Simulation summary

crystal; case; method; remark; result
solid Cr(C5H4Me)2; P21/c molecular crystal with 4 formula units in the primitive unit cell; r²SCAN-D4//rev-vdW-DF2; "the same calculation in rev-vdW-DF2 missed its lab check on differences between like compounds; melting and decomposition are ignored; this method overstates metal-organics' vapor pressures, on average over tenfold"; "log10 vapour pressure (Pa) at 25 °C 1.6; log10 vapour pressure (Pa) at 75 °C 3.6; log10 vapour pressure (Pa) at 125 °C 5.1; sublimation point at 1 Torr 311 K"
solid Mn(C7H11)(CO)3 (C7H11 has SMILES C=C(C)[CH-]C(=C)C); molecular crystal, space group P21/m, 2 formula units per primitive cell; r²SCAN+rVV10//rev-vdW-DF2; "the same calculation in rev-vdW-DF2 missed its lab check on differences between like compounds; melting and decomposition are ignored"; "log10 vapour pressure (Pa) at 0 °C -2.0; log10 vapour pressure (Pa) at 25 °C -0.5; log10 vapour pressure (Pa) at 50 °C 0.7; log10 vapour pressure (Pa) at 100 °C 2.7; sublimation point at 1 Torr 357 K"
solid Fe(C14H8F6) (C14H8F6 has SMILES FC1(F)C(F)(F)C(F)([c-]2cccc2)C1(F)[c-]1cccc1); P21/c molecular crystal with 4 formula units in the primitive unit cell; r²SCAN-D4//rev-vdW-DF2; "the same calculation in rev-vdW-DF2 missed its lab check on differences between like compounds; melting and decomposition are ignored; this method overstates metal-organics' vapor pressures, on average over tenfold"; "log10 vapour pressure (Pa) at 25 °C 0.0; log10 vapour pressure (Pa) at 50 °C 1.3; log10 vapour pressure (Pa) at 100 °C 3.2; log10 vapour pressure (Pa) at 150 °C 4.7; sublimation point at 1 Torr 344 K"
solid-state Ni(C6H14NO)2 (C6H14NO ≡ CN(C)C(C)(C)C[O-] in SMILES); molecular crystal, space group Pbca, Z = 4; rev-vdW-DF2; "this method missed its lab check on differences between like compounds; melting and decomposition are ignored; this method overstates metal-organics' vapor pressures, on average over tenfold; this functional's sublimation energies depend on the pseudopotentials"; log10 vapour pressure (Pa) at 125 °C 0.4
solid Mn(C5H4tBu)2; P21/c molecular crystal with 2 formula units in the primitive unit cell; rev-vdW-DF2; "this method missed its lab check on differences between like compounds; melting and decomposition are ignored; this method overstates metal-organics' vapor pressures, on average over tenfold; this functional's sublimation energies depend on the pseudopotentials"; "log10 vapour pressure (Pa) at 25 °C -1.3; log10 vapour pressure (Pa) at 50 °C 0.1; log10 vapour pressure (Pa) at 100 °C 2.4; log10 vapour pressure (Pa) at 150 °C 4.1; sublimation point at 1 Torr 367 K"
solid Os(C9H12)(acac)2 (C9H12 has SMILES C1=CC2CC=CC(C1)C2); molecular crystal, sp. gr. P-1, Z(primitive) = 2, assumed isotypic with the Ru analogue; rev-vdW-DF2; "this method missed its lab check on differences between like compounds; melting and decomposition are ignored; this method overstates metal-organics' vapor pressures, on average over tenfold; this functional's sublimation energies depend on the pseudopotentials"; "log10 vapour pressure (Pa) at 25 °C -5.4; log10 vapour pressure (Pa) at 125 °C 0.4; log10 vapour pressure (Pa) at 175 °C 2.3; log10 vapour pressure (Pa) at 225 °C 3.9; sublimation point at 1 Torr 442 K"
solid Ce2(OtBu)8; P21/c molecular crystal with 2 formula units in the primitive unit cell; r²SCAN-D4//rev-vdW-DF2; "the same calculation in rev-vdW-DF2 missed its lab check on differences between like compounds; melting and decomposition are ignored; this method overstates metal-organics' vapor pressures, on average over tenfold; a very soft mode may overstate the entropy and pressure"; "log10 vapour pressure (Pa) at 25 °C -1.7; log10 vapour pressure (Pa) at 50 °C 0.2; log10 vapour pressure (Pa) at 100 °C 3.2; log10 vapour pressure (Pa) at 150 °C 5.5; sublimation point at 1 Torr 353 K"
Fe(C6H4NS)(C5H5) as a crystalline solid; molecular solid crystallizing in Pnma with 4 formula units in the primitive cell; rev-vdW-DF2; "this method missed its lab check on differences between like compounds; melting and decomposition are ignored; this method overstates metal-organics' vapor pressures, on average over tenfold; this functional's sublimation energies depend on the pseudopotentials"; "log10 vapour pressure (Pa) at 25 °C -2.1; log10 vapour pressure (Pa) at 75 °C 0.5; log10 vapour pressure (Pa) at 125 °C 2.4; log10 vapour pressure (Pa) at 175 °C 3.9; sublimation point at 1 Torr 390 K"
solid Pt(C8H5F3NO)2 (C8H5F3NO has SMILES [O-]C(=Cc1ccccn1)C(F)(F)F); P-1 molecular crystal with 2 formula units in the primitive unit cell; rev-vdW-DF2; "this method missed its lab check on differences between like compounds; melting and decomposition are ignored; this method overstates metal-organics' vapor pressures, on average over tenfold; this functional's sublimation energies depend on the pseudopotentials"; "log10 vapour pressure (Pa) at 25 °C -7.0; log10 vapour pressure (Pa) at 150 °C 0.3; log10 vapour pressure (Pa) at 200 °C 2.1; log10 vapour pressure (Pa) at 250 °C 3.6; sublimation point at 1 Torr 474 K"